First-principles data

Calculations on the reaction HfCl4 → HfCl3* + Cl* at a full inhibitor layer of butanoic acid (bound by nPrCOOH → C4H7O* + O* + ½ H2; 4.0 per nm²), less one molecule per cell, on W (110), bare (1.48 nm² cell) with rev-vdW-DF2//r2SCAN+rVV10 (remark: not checked against measurements; the inhibitors move aside, over an unknown barrier) yield a reaction energy to the adsorbed products, relative to the separated reactants of -2.05 eV.